formula; system; theory; remark; potential energy change at 112.3 fs [eV]; potential energy change at 145.3 fs [eV]; potential energy change at 182.8 fs [eV]; potential energy change at 224.8 fs [eV]
rearranged form of bare monoclinic HfO2(001), then modified (added HCl: 0.9 per nm²); recoil ejection of Hf from the surface, kick along the outward normal to the Hf atom, which has 5 Hf-O and 1 Hf-Cl bonds to the surface and lies 1.97 Å below the highest atom, 1.06 nm² cell at 0 K, one trajectory after a recoil of 17.58 eV; r2SCAN molecular dynamics; may be off, as the trajectory didn't conserve energy well; 11.15; 10.97; 11.83; 13.36